Calculated properties

an O vacancy near the interface of amorphous SiO2 on monolayer MoS2, 3.2 Å into the amorphous SiO2 from interface 2, at a site bonded to 2 Si / HSE06+D3(BJ) (remark: one site in one model) / net magnetic moment (spin only) in charge state +2 0.00 Bohr magnetons / shortest Si-Si distance across the vacancy in charge state +2 4.45 angstrom
the reaction Ru(dmbd)(CO)3* → Ru(dmbd)(CO)2* + CO* on Al-terminated RuAl(100) precovered with 1.2 dmbd per nm², 1.61 nm² cell, dmbd: 2,3-dimethylbutadiene / harmonic transition-state theory on optB88-vdW//rev-vdW-DF2 (remark: the same calculation in rev-vdW-DF2 missed its lab check on clean surfaces' barriers; the barrier may be far too high, as the path may not begin at the reactant's lowest pose; the saddle has no imaginary mode on a rigid slab; any barrier to entering the layer is left out; may be too fast, as any rise to the separated fragments isn't counted) / log10 of the probability of reaction per impinging gas molecule at 300 °C, provided the layer does not block it -2.3
amorphous mixed oxide of indium, gallium and zinc in the atomic proportions 2:3:1, O atom (neighbours Ga at 1.83 Å (which has 4 O), Ga at 1.92 Å (5 O), In at 2.40 Å (6 O)), melt-quench model no. 4, without defects, 1 eV smearing, energy calibration from the experimental ZnO peak position / LAK with a full core hole on r2SCAN geometries (remark: such values missed their lab check; a learned potential made the glass) / O K-edge XANES onset energy at σ = 0.25 Mb 532.05 eV / O K-edge absorption centroid position in the 528–548 eV window 538.55 eV / oxygen K-edge absorption peak energy (1st of 4 peaks) 534.0 eV / energy of the 2nd of 4 peaks in the O K-edge XANES 536.6 eV / O K-edge XAS peak energy E_peak (3rd of 4) 540.6 eV / position of the 4th of 4 absorption peaks at the O K edge 545.8 eV
monoclinic hafnium dioxide, Sn–Sr complex (SnHf–SrHf), charge -1, spin 1/2, about C1 symmetry, nucleus: Sr with 7 O at 2.27 to 2.52 Å, part of the defect, 4.45 Å from the atom with the most spin / r2SCAN on HSE06 geometries (remark: this charge is never the stable one) / ∫(ρ↑ − ρ↓) dV over the atom's Voronoi cell 0.012 electrons